{"compound": "trigonal AlGaInSb3", "space_group": "P3m1", "method": "PET-MAD-S 1.6 (machine-learned potential)", "bulk modulus [GPa]": 47}
{"compound": "CuAu-ordered AlAs2Ga", "space_group": "P-4m2", "method": "GFN1-xTB (tight binding)", "remark": "without LO-TO splitting", "highest zone-center phonon frequency [cm-1]": 328}
{"compound": "monoclinic GeN8Si5", "space_group": "Pm", "method": "PET-OMAD-S (machine-learned potential)", "volume [Å³/atom]": 11}
{"compound": "TaGeSi", "space_group": "P4mm", "system": "on the lattice of WGeSi", "method": "DFT (PBEsol)", "mean distance to the nearest neighbour [Å]": 2.633, "mean distance from the Ta site to its 10 nearest neighbours [Å]": 2.663}